First-principles data

[r2SCAN on HSE06 geometries] GaN (gallium(III) nitride), Mn–In complex (Mn_{Ga}–In_{Ga}), charge -1, spin 5/2, about Cs symmetry, nucleus: Ga with 4 N at 1.90 to 1.96 Å, 3.18 Å from the atom with the most spin, mean of 2 alike (remark: the isotropic part lacks core polarization; in a test radical the isotropic part was over 25% off the all-electron value): isotropic hyperfine parameter a(⁶⁹Ga) = 10.2 MHz, axial hyperfine coupling constant b of ⁶⁹Ga (with A∥ = a + 2b) = 0.51 MHz